Computed values

Formula & System & Theory & Remark & Quadrupole coupling C_Q of ¹⁷O [MHz] \\
\hline
InGaZnO$_4$ in a low-density amorphous state at 5.53 g/cm³ & O atom (bonded to 2 Ga and 1 Zn at 1.87 to 2.03 Å), quenched, defect-free, sample ID 3 & LAK on r2SCAN geometries & such values missed their lab check; a learned potential made the glass & 3.97 \\